reaction MoF6(g) + B2H6(g) → Mo(s) + 2 BF3(g) + 3 H2(g) by CCSD(T) with measured sublimation enthalpies -> reaction enthalpy at 298 K -7.82 eV
amorphous In-Ga-Zn oxide (In:Ga:Zn = 4:1:1), In atom (bonded to 4 O; to 5 O without the defect; 2.27 Å from the defect) at an O vacancy holding one H (charge -1; as H on metal; the missing O was bonded to 1 In and 2 Ga; nearest metals Zn at 1.7 Å, In at 1.8 Å, In at 2.3 Å, In at 2.4 Å and Ga at 3.5 Å) by r²SCAN (remark: not checked against measurements; a learned potential made the glass; metals trap two of the electrons, and in HSE06 such forms are almost never as stable as charge +1; without the cell's charged background, about 0.2 eV higher per unit of positive charge; with the core hole its sign may differ) -> initial-state indium 1s core-electron binding energy minus its mean value in the film without defects 0.88 eV, initial-state In 1s core-level binding energy shift relative to the same atom in the defect-free structure 0.37 eV
C2H2 adsorbate on an ε-TaN(10-11) slab with N termination by RPBE//rev-vdW-DF2 (remark: the same calculation in rev-vdW-DF2 missed its lab check) -> adsorbate binding energy (negative = attractive) -2.92 eV, ΔE_form (ref. CH4(g) and H2(g)) 1.62 eV
HfZrO4 [P-1], Ta on Zr's site, an ordered alloy by r²SCAN with HSE06 band edges (remark: spin-orbit coupling matters here, and is left out; less sure for a partly filled d or f shell; the host's gap may be too narrow; this method missed its lab check) -> transition level ε(+/0) measured from the VBM 4.52 eV, transition level ε(+/0) measured down from the CBM 0.85 eV, transition level ε(0/-) measured from the VBM 4.96 eV, transition level ε(0/-) measured down from the CBM 0.42 eV
gas-phase reaction Zr(MeCp)(NMe2)3 → Zr(MeCp)H(NMe2)2 + MeN=CH2 by transition-state theory on ωB97M-V//PBE0-D3(BJ) (remark: not checked against measurements; the saddle lies below the separated products) -> log10(k∞/s⁻¹) at 200 °C -7.6, log10(k∞/s⁻¹) at 300 °C -4.1, log10(k∞/s⁻¹) at 400 °C -1.6
amorphous InGaZnO4 of low density (5.24 g/cm³), O atom (bonded to 1 In, 1 Ga and 1 Zn; 1.90 Å from the defect) at interstitial H (charge -1; as a hydroxyl; nearest metals Zn at 2.4 Å, Zn at 2.5 Å, Zn at 2.6 Å, In at 3.1 Å and Ga at 3.3 Å) by r²SCAN (remark: such values missed their lab check; a learned potential made the glass; metals trap two of the electrons, and in HSE06 such forms are almost never as stable as charge +1; includes a lasting rearrangement of the glass) -> electric quadrupole coupling constant C_Q of the O-17 nucleus -3.56 MHz, ηQ 0.82
substitutional Sn on the Ti site at the 180° domain wall lying in the (100) plane of tetragonal BaTiO3, under SrTiO3 epitaxial constraint on a and b, charge state 0, defect at (0.5, 0.5, 0.5) in paraelectric-cell coordinates, wall area per defect 65 Å², wall advancing as a flat plane by PBEsol on r²SCAN+rVV10 geometries (remark: not checked against measurements; the defect partly reverses its neighbours) -> energy barrier for the domain wall to step through the defect in the easier direction 0.162 eV, Ea for the wall step through the defect, harder direction 0.162 eV, maximum cumulative energy rise as the domain wall passes the defect, easier direction 0.342 eV, highest overall energy barrier for domain-wall motion past the defect in the harder direction 0.343 eV
a-Si3N4 slab terminated by NH2 (4.3 nm⁻²) and NH (4.3 nm⁻²), reaction N-H* + MoOF4 → N-MoOF3* + HF, 1.16 nm² of surface per supercell by optB88-vdW//r²SCAN+rVV10 (remark: not checked against measurements; its edge-sharing tetrahedra may be unusually reactive; one patch of a glass that a learned potential made; the slab has a lower form) -> reaction energy with the products still adsorbed, referenced to the separated reactants -1.00 eV, E(separated products) − E(separated reactants) -0.43 eV, ΔE, separated reactants → separated products, annealed surface -0.59 eV, desorption energy of the gaseous by-product 0.57 eV